First-principles data

Within BEEF-vdW, CdSn5TeS5 (Cm) (remark: doubtful: it includes the strain energy of another functional's geometry) is found to have an energy of mixing from CdSn5Te6 and CdSn5S6 in the C2/m structure of 4.890 meV/atom.

CdSn5Te5S (Cm) was studied in BEEF-vdW (remark: doubtful: it includes the strain energy of another functional's geometry), where its energy of mixing from CdSn5Te6 and CdSn5S6 in the C2/m structure equals 3.837 meV/atom.